Simulation summary

CaLa2Cu2O6 (I4/mmm) / r²SCAN / net magnetization 0.00 μ_B/atom
RuZn (P4/nmm) / r²SCAN / (ρλ)_max (worst transport axis) 23.1 ×10⁻¹⁶ Ω m²
Nb$_{4}$FeGe$_{3}$ (I4/mcm) / r²SCAN (remark: metallic, and in good metals electrons carry most of the heat) / Pugh's ratio B/G 1.94 / longitudinal wave velocity 6.03 km s⁻¹ / sound velocity v$_{T}$ (shear mode) 3.33 km s⁻¹ / Debye sound velocity v$_{D}$ 3.71 km s⁻¹ / characteristic Debye temperature Θ 440 K / minimum lattice contribution to the thermal conductivity 1.1 W/m-K
C$_{14}$H$_{10}$O$_{10}$ (P-1) / r2SCAN+rVV10 shifted to the HSE06 gap / direct optical absorption onset E$_{onset}$ at 1 μm⁻¹ 2.80 eV / theoretical absorption edge offset above E$_{g}$ 0.05 eV / direct optical absorption onset E$_{onset}$ at 10 μm⁻¹ 2.81 eV / 589 nm absorption coefficient due to k-conserving transitions 0.00 per μm / ideal solar cell efficiency η (thickness L = 0.5 μm, direct absorption) 7.0 %